DFT results

We ran r2SCAN meta-GGA on orthorhombic RbGd2CuS4 (Cmcm) and found that its bulk modulus B_0 is 56 GPa.
We ran HSE06 hybrid DFT on NaBa2LaTi4O12 (I4/mmm) and found that its computed bandgap is 3.32 eV.
We ran HSE06 hybrid DFT on rhombohedral Lu6MoO12 (R-3) and found that its computed bandgap is 3.64 eV.
We ran r2SCAN meta-GGA on tetragonal Cu8Al (101) (I4/mmm) and found that its vacuum work function is 4.45 eV.
We ran Boltzmann equation in r2SCAN+U on trigonal Mn3Nb6O11 (P-3m1) (remark: without scattering by spins) and found that its lattice thermal conductivity anisotropy κ_max/κ_min at 300 K (r2SCAN+U) is 1.19, its r2SCAN+U phonon thermal conductivity at 300 K in the direction of poorest heat conduction is 11.02 W/m·K and its Tr(κ_ph)/3 at 300 K from the phonon Boltzmann equation at the r2SCAN+U level is 12.40 W/m·K.
We ran anisotropic Eliashberg theory in r2SCAN on orthorhombic La2NiSi (Amm2) and found that its anisotropic Migdal–Eliashberg critical temperature T_c calculated with r²SCAN is 9.1 K.
When monoclinic Nb6C5 is calculated with r2SCAN meta-GGA, the Drude plasma frequency calculated with r2SCAN is 3.72 eV, the 300 K resistivity of 8-nm-wide square nanowires calculated with the r²SCAN functional is 44.1 μΩ-cm, the phonon-limited resistivity at 77 K from the Ziman formula (r2SCAN) is 2.87 μΩ-cm, the τ_Drude (300 K, r2SCAN) is 10.2 fs, the temperature coefficient of the phonon-limited resistivity at 300 K in r2SCAN is 0.455 % per K and the maximum-to-minimum directional resistivity ratio is 1.50.
We ran r2SCAN+D4 on orthorhombic silicon diarsenide and found that its bulk modulus B_0 is 25 GPa.